Calculated properties

We ran r2SCAN meta-GGA on a threefold-coordinated Si defect (bonded to three Si) to which Br is added, near the interface of HfO2 on (001)-oriented Si (0.6 Å deep in Si, interface 1, top HfO2/Si(001) interface) (remark: one site in one model; the site was built around H, so may be tight; a lower structure may be missing; not checked against measurements) and found that its dissociation energy for release of a free Br atom, defect charge q = 0 in both initial and final states is 2.35 eV, its binding energy Eb with respect to a free Br atom (EF at the Si VBM, Eb > 0 if bound) is 2.35 eV, its energy gained on binding a free bromine atom when the Fermi level lies at silicon mid-gap is 2.35 eV and its bromine binding energy referenced to the free atom for a Fermi level at the silicon conduction band edge (positive when bound) is 2.22 eV.
When a near-interface Ga dangling bond (three N neighbours) with an extra Br, SiO2 on polar-face GaN (d = 0.7 Å into GaN, interface 1: Ga-polar GaN(0001)/SiO2) is calculated with HSE06 hybrid DFT (remark: one site in one model; the site was built around H, so may be tight; a lower structure may be missing; the passivant also bonds to other atoms; not checked against measurements), the energy cost of removing the bound Br as a free atom with the Fermi energy at the valence band edge Ev of GaN is 1.17 eV.
When an As dangling bond (backed by one Al, one Ga and one In) with added Br near the interface of Al2O3 on As-terminated In0.5Ga0.5As(001) (0.8 Å into the In0.5Ga0.5As from interface 2, the lower As-terminated (001) face of In0.5Ga0.5As against Al2O3) is calculated with r2SCAN meta-GGA (remark: one site in one model; the defect moves or rebonds away from this site; the site was built around H, so may be tight; a lower structure may be missing; the passivant doesn't stay bonded at the defect; includes a wider rearrangement of the stack; not checked against measurements), the energy cost of removing the bound Br as a free atom with the Fermi energy at the valence band edge Ev of In0.5Ga0.5As is 1.89 eV and the energy gain on capture of a neutral Br atom from vacuum (Fermi level at the centre of the In0.5Ga0.5As gap, positive if exothermic) is 2.18 eV.